Calculated properties

Formula  Space group  Case  Theory  Remark  Result
Ta2Cr2C3  C2/m  (010) biaxial strain, ε = +1%  SevenNet-l3i5 (machine-learned potential)  without LO-TO splitting  highest zone-center phonon frequency 650 cm-1
CoY2Ge3  Cm  -  DFT-r2SCAN  -  electron-phonon coupling constant λ 0.645; electrons' mean free path at 300 K 2.541 nm
CdZn2Fe9  Cmmm  -  DFT-PBEsol  doubtful  mean distance from Cd to its 12 nearest neighbours 2.644 Å
Cu5Ag  P4/mmm  -  DFT-r2SCAN  without LO-TO splitting  highest zone-center phonon frequency 246 cm-1